Simulation summary

Task: estimate the GW (G0W0 from HSE06) result for ScGaF<sub>6</sub> (#225).
Answer: calculated band-gap energy 11.59 eV

Q: What does DFT-HSE06 give for AlSi<sub>5</sub>Mo<sub>2</sub>Ru<sub>4</sub> (#139)?
A: The average volume per atom is 12.8 Å³/atom.

Task: estimate the DFT-PBEsol result for AgCNSe (#58).
Answer: average volume per atom 21.8 Å³/atom

Task: estimate the WC result for CsRbK<sub>2</sub>I<sub>4</sub> (#10).
Answer: calculated band-gap energy 3.76 eV